Calculated properties

Task: estimate the r2SCAN result for Sn replacing Ga in CaRh2GaSi in No. 107 (site fraction 1/5).
Answer: density of states within about 0.4 eV of the Fermi level 0.367 states/eV per atom